First-principles data

crystal, case, theory, remark, result
reaction ScCp2Cl* → ScCpCl* + (Cp)* on Al/Sc-terminated Al3Sc(111) precovered with 5.4 C2H5 per nm², 2.03 nm² cell, harmonic transition-state theory on RPBE//rev-vdW-DF2, "the layer rearranges into a higher form than its reference, and a lower one may exist; may be too fast, as any rise to the separated fragments isn't counted; DFT didn't follow the whole path; the reactant is unbound in this method, so this means little", log10(kf/s⁻¹) at 200 °C -25.9; log10(kf/s⁻¹) at 300 °C -19.2; log10(kf/s⁻¹) at 400 °C -14.4
the reaction Al(CH3)2Cl* → Al(CH3)2* + Cl* on Al-terminated RuAl(100) precovered with 1.9 chd per nm², "1.61 nm² cell, chd: 1,3-cyclohexadiene", harmonic transition-state theory on r2SCAN+rVV10//rev-vdW-DF2, "the same calculation in rev-vdW-DF2 missed its lab check on clean surfaces' barriers; may be too fast, as any rise to the separated fragments isn't counted", "log10(kf/s⁻¹) at 200 °C 5.6; log10(kf/s⁻¹) at 300 °C 6.9; log10(kf/s⁻¹) at 400 °C 7.8; common logarithm of the reaction probability per surface collision from the gas phase at 300 °C, layer blocking not included 0.0"
reaction Al(EtCp)I* → AlI* + (EtCp)* on Al-terminated Ni2Al3(10-11), -, harmonic transition-state theory on optB88-vdW//rev-vdW-DF2, "the same calculation in rev-vdW-DF2 missed its lab check on barriers; no saddle, as the path falls straight to the products", "log10(kf/s⁻¹) at 200 °C 10.6; log10(kf/s⁻¹) at 300 °C 11.0; log10(kf/s⁻¹) at 400 °C 11.3; log10(k_rev/s⁻¹) at 300 °C, per site at unit coverages 6.4"
the reaction Hf(HCl)(NH)Cl3* → Hf(NH)Cl3* + HCl* on Hf/N-terminated HfN(100), -, harmonic transition-state theory on rev-vdW-DF2, "this method missed its lab check on barriers; freeing the products takes more than this barrier; only an estimate, as no saddle converged; a reactant or product has no intact minimum", log10(kf/s⁻¹) at 200 °C 9.7; log10(kf/s⁻¹) at 300 °C 10.1; log10(kf/s⁻¹) at 400 °C 10.5
CH3CH* → CH3* + CH* on Co/Si-terminated CoSi2(110), -, harmonic transition-state theory on r2SCAN+rVV10//rev-vdW-DF2, the same calculation in rev-vdW-DF2 missed its lab check on barriers, "log10(kf/s⁻¹) at 200 °C -9.7; log10(kf/s⁻¹) at 300 °C -5.7; log10(kf/s⁻¹) at 400 °C -2.9; log10(k_rev/s⁻¹) at 300 °C, per site at unit coverages -5.8"
the reaction NH3* + O* → NH2* + OH* on Si/Ti-terminated C54-TiSi2(131) (axes a < b < c), -, harmonic transition-state theory on RPBE//rev-vdW-DF2, -, "base-10 logarithm of the per-site forward rate constant in s⁻¹ at 200 °C and unit coverages -1.5; base-10 logarithm of the per-site forward rate constant in s⁻¹ at 300 °C and unit coverages 0.8; base-10 logarithm of the per-site forward rate constant in s⁻¹ at 400 °C and unit coverages 2.4; log10(k_rev/s⁻¹) at 300 °C, per site at unit coverages 6.6"
elementary step AlCl3* + * → AlCl2* + Cl* on Rh(100), -, harmonic transition-state theory on RPBE//rev-vdW-DF2, it probably has a faster way to split, "log10(kf/s⁻¹) at 200 °C 12.3; log10(kf/s⁻¹) at 300 °C 12.4; log10(kf/s⁻¹) at 400 °C 12.4; log10(k_rev/s⁻¹) at 300 °C, per site at unit coverages 8.9; reactive sticking coefficient at 300 °C (log10) 0.0"
MoOF4(ads) → MoOF3(ads) + F(ads) on Mo(110) at an Al precoverage of 14.3 nm⁻², 1.12 nm² cell, harmonic transition-state theory on rev-vdW-DF2, "this method missed its lab check on clean surfaces' barriers; an adsorbed state may be short-lived; it may split as it lands; may be too fast, as any rise to the separated fragments isn't counted", log10(kf/s⁻¹) at 200 °C 10.5; log10(kf/s⁻¹) at 300 °C 10.9; log10(kf/s⁻¹) at 400 °C 11.2
reaction Co(cyclo[C(CHCH3)CHCHCHCH])(EtCp)* → Co(EtCp)* + cyclo[C(CHCH3)CHCHCHCH]* on Al/Co-terminated CoAl(110), -, harmonic transition-state theory on rev-vdW-DF2, "this method missed its lab check on barriers; no saddle, as the path falls straight to the products", "log10(kf/s⁻¹) at 200 °C 10.9; log10(kf/s⁻¹) at 300 °C 11.3; log10(kf/s⁻¹) at 400 °C 11.7; log10(k_rev/s⁻¹) at 300 °C, per site at unit coverages 1.6"
Mo(CH3NCH2)* → Mo* + CH3NCH2* on the Si-terminated (110) surface of Mo5Si3, -, harmonic transition-state theory on RPBE//rev-vdW-DF2, -, "log10(kf/s⁻¹) at 200 °C -2.9; log10(kf/s⁻¹) at 300 °C -0.1; log10(kf/s⁻¹) at 400 °C 1.9; log10(k_rev/s⁻¹) at 300 °C, per site at unit coverages 0.7"
surface reaction IrO(CH2CHCH2)_ads → IrO_ads + CH2CHCH2_ads over Ir(100), -, harmonic transition-state theory on r2SCAN+rVV10//rev-vdW-DF2, the same calculation in rev-vdW-DF2 missed its lab check on barriers; DFT didn't follow the whole path, "log10(kf/s⁻¹) at 200 °C 3.3; log10(kf/s⁻¹) at 300 °C 4.9; log10(kf/s⁻¹) at 400 °C 6.0; log10(k_rev/s⁻¹) at 300 °C, per site at unit coverages -4.0"
Al(CH3)3I(ads) → Al(CH3)2I(ads) + CH3(ads) on Al/Cu-terminated θ CuAl2(101), -, harmonic transition-state theory on rev-vdW-DF2, this method missed its lab check on barriers, log10(kf/s⁻¹) at 200 °C 5.2; log10(kf/s⁻¹) at 300 °C 6.5; log10(kf/s⁻¹) at 400 °C 7.5
formation of NH2* and HI* from NH3* and I* on the silicon-terminated HfSi(210) surface (indexed with b < c < a), -, harmonic transition-state theory on rev-vdW-DF2, this method missed its lab check on barriers; a lower minimum lies just before the saddle, base-10 logarithm of the per-site forward rate constant in s⁻¹ at 200 °C and unit coverages -3.9; base-10 logarithm of the per-site forward rate constant in s⁻¹ at 300 °C and unit coverages -0.9; base-10 logarithm of the per-site forward rate constant in s⁻¹ at 400 °C and unit coverages 1.1
the reaction AlCl3* → AlCl2* + Cl* on Al-terminated Al3Ta(110) precovered with 15.1 F per nm², 1.4 nm² cell, harmonic transition-state theory on RPBE//rev-vdW-DF2, "the surface itself rearranges; the layer rearranges into a lower form than its reference; it may split as it lands; counts from the reactant's rearranged layer; the search may have missed a lower arrangement of the layer; may include a further rebuilding of the surface; may be too fast, as any rise to the separated fragments isn't counted", log10(kf/s⁻¹) at 200 °C 9.2; log10(kf/s⁻¹) at 300 °C 9.8; log10(kf/s⁻¹) at 400 °C 10.2
the reaction CoCp(CO)2* → Co(cyclo[CCHCHCHCH])(CO)2* + H* on Co/Si-terminated CoSi(100) precovered with 1.9 (Cp) per nm², 1.56 nm² cell, harmonic transition-state theory on RPBE//rev-vdW-DF2, "an adsorbed state may be short-lived; may be too fast, as any rise to the separated fragments isn't counted", log10(kf/s⁻¹) at 200 °C 9.6; log10(kf/s⁻¹) at 300 °C 10.2; log10(kf/s⁻¹) at 400 °C 10.7
reaction Al(C2H5)(dmap)* → Al(dmap)* + C2H5* on Al/Cu-terminated η2-CuAl(001) (axes b < c < a), dmap: 1-dimethylamino-2-propoxide, harmonic transition-state theory on RPBE//rev-vdW-DF2, -, "log10(kf/s⁻¹) at 200 °C 3.0; log10(kf/s⁻¹) at 300 °C 4.7; log10(kf/s⁻¹) at 400 °C 5.8; log10(k_rev/s⁻¹) at 300 °C, per site at unit coverages 2.7"
surface reaction CHC(O)CHC(O)O* + O* ⟶ CC(O)CHC(O)O* + OH* on the Pt(111) slab, -, harmonic transition-state theory on RPBE//rev-vdW-DF2, -, "base-10 logarithm of the per-site forward rate constant in s⁻¹ at 200 °C and unit coverages -1.0; base-10 logarithm of the per-site forward rate constant in s⁻¹ at 300 °C and unit coverages 1.5; base-10 logarithm of the per-site forward rate constant in s⁻¹ at 400 °C and unit coverages 3.2; log10(k_rev/s⁻¹) at 300 °C, per site at unit coverages 1.0"
the reaction CH2C(CH2)N* → CH2CN* + CH2* on Ni/Si-terminated NiSi(111) precovered with 2.6 Ni per nm², 1.16 nm² cell, harmonic transition-state theory on rev-vdW-DF2, "this method missed its lab check on clean surfaces' barriers; the barrier may be too low, as DFT didn't follow the whole path", "log10(kf/s⁻¹) at 200 °C -2.1; log10(kf/s⁻¹) at 300 °C 0.7; log10(kf/s⁻¹) at 400 °C 2.6; log10(k_rev/s⁻¹) at 300 °C, per site at unit coverages 2.3"
"elementary step SiHCl3(ads) → SiCl3(ads) + H(ads) on CO-precovered (5.7 nm⁻²) δ-Ni2Si(100) with Ni termination, indexed in the b < a < c setting", 1.05 nm² cell, harmonic transition-state theory on RPBE//rev-vdW-DF2, "the layer rearranges into a higher form than its reference, and a lower one may exist; it may split as it lands; may be too fast, as any rise to the separated fragments isn't counted; the reactant is unbound in this method, so this means little", log10(kf/s⁻¹) at 200 °C 12.7; log10(kf/s⁻¹) at 300 °C 12.9; log10(kf/s⁻¹) at 400 °C 13.0
reaction Mo(C6H6)2* → Mo(cyclo[CCHCHCHCHCH])(C6H6)* + H* on Mo/N-terminated β-Mo2N(001), -, harmonic transition-state theory on optB88-vdW//rev-vdW-DF2, "the same calculation in rev-vdW-DF2 missed its lab check on barriers; an adsorbed state has a lower form, perhaps behind a barrier", log10(kf/s⁻¹) at 200 °C 10.9; log10(kf/s⁻¹) at 300 °C 11.3; log10(kf/s⁻¹) at 400 °C 11.6
reaction Mo(C6H6)2* → Mo(cyclo[CCHCHCHCHCH])(C6H6)* + H* on Si-terminated tetragonal MoSi2(112) precovered with 4.8 CH3 per nm², 1.65 nm² cell, harmonic transition-state theory on rev-vdW-DF2, "this method missed its lab check on clean surfaces' barriers; the barrier may be too high, as the path starts above the reactants' lowest state; the barrier may be too low, as DFT didn't follow the whole path; DFT didn't follow the whole path; may be too fast, as any rise to the separated fragments isn't counted", "log10(kf/s⁻¹) at 200 °C -2.1; log10(kf/s⁻¹) at 300 °C 0.4; log10(kf/s⁻¹) at 400 °C 2.1; common logarithm of the reaction probability per surface collision from the gas phase at 300 °C, layer blocking not included -12.0"
reaction of adsorbed Al(CH3)2 with adsorbed ZrCl4 to adsorbed Al(CH3)2Cl and adsorbed ZrCl3 on Al-terminated D0₂₃-ZrAl3(110), -, harmonic transition-state theory on optB88-vdW//rev-vdW-DF2, the same calculation in rev-vdW-DF2 missed its lab check on barriers, "base-10 logarithm of the per-site forward rate constant in s⁻¹ at 200 °C and unit coverages 4.0; base-10 logarithm of the per-site forward rate constant in s⁻¹ at 300 °C and unit coverages 5.5; base-10 logarithm of the per-site forward rate constant in s⁻¹ at 400 °C and unit coverages 6.5; log10(k_rev/s⁻¹) at 300 °C, per site at unit coverages 9.0"
the reaction IrH(PF3)4* → IrH(PF3)3* + PF3* on Si-terminated IrSi(011) (axes b < a < c), -, harmonic transition-state theory on rev-vdW-DF2, this method missed its lab check on barriers, "log10(kf/s⁻¹) at 200 °C 10.7; log10(kf/s⁻¹) at 300 °C 11.1; log10(kf/s⁻¹) at 400 °C 11.3; log10(k_rev/s⁻¹) at 300 °C, per site at unit coverages -6.6; reactive sticking coefficient at 300 °C (log10) -0.5"
the reaction CH3CH(CH3)OH* → CH3CH(CH2)OH* + H* on Ru(0001) precovered with 1.9 (MeCp) per nm², 1.59 nm² cell, harmonic transition-state theory on rev-vdW-DF2, "this method missed its lab check on clean surfaces' barriers; may be too fast, as any rise to the separated fragments isn't counted", log10(kf/s⁻¹) at 200 °C 5.6; log10(kf/s⁻¹) at 300 °C 6.7; log10(kf/s⁻¹) at 400 °C 7.6
splitting of Al(CH2CHCH2)Cl* into AlCl* and CH2CHCH2* on the NiAl(100) surface with aluminum as the outermost layer, -, harmonic transition-state theory on optB88-vdW//rev-vdW-DF2, "the same calculation in rev-vdW-DF2 missed its lab check on barriers; the saddle has no imaginary mode on a rigid slab; the barrier may be too low, as DFT didn't follow the whole path", "log10(kf/s⁻¹) at 200 °C 10.0; log10(kf/s⁻¹) at 300 °C 10.4; log10(kf/s⁻¹) at 400 °C 10.7; log10(k_rev/s⁻¹) at 300 °C, per site at unit coverages 3.1"
reaction Si2H6* → 2 SiH3* on Si-terminated NbSi2(10-12) precovered with 9.1 Cl per nm², 1.53 nm² cell, harmonic transition-state theory on optB88-vdW//rev-vdW-DF2, "the same calculation in rev-vdW-DF2 missed its lab check on clean surfaces' barriers; the surface itself rearranges; the layer rearranges into a lower form than its reference; an adsorbed state may be short-lived; it may split as it lands; the layer has a lower arrangement that the search missed; counts from the reactant's rearranged layer; the top may be too high, as its layer is in a higher form than the reactant's; the search may have missed a lower arrangement of the layer; may include a further rebuilding of the surface; getting through the layer probably has a higher barrier; only an estimate, as no saddle converged", log10(kf/s⁻¹) at 200 °C -7.5; log10(kf/s⁻¹) at 300 °C -4.5; log10(kf/s⁻¹) at 400 °C -2.4